silicon wet-etch step in which aqueous HF breaks the Si-O bond of the model cluster SiH(SiH$_3$)$_2$-OH, with 3 extra explicit water molecules and 1 M etchant, via an associative route by ωB97M-V/SMD//B3LYP-D4 (remark: this method missed its lab check; the change with temperature is unreliable) => ΔG‡(80 °C, largest rise from reactants or any earlier minimum) 69.7 kJ/mol, log10 of the Eyring rate constant per bond (s⁻¹) at 80 °C and 1 M etchant 2.6